{"compound": "Σ29 (730)[001] symmetric tilt grain boundary in diamond-cubic Si", "method": "HSE", "remark": "from thin grains and few k-points, so it can be tenths of an eV off", "calculated band gap [eV]": 1.37, "highest filled level measured from the bulk valence band maximum [eV]": -0.11, "lowest unoccupied level relative to the bulk conduction band minimum [eV]": 0.13}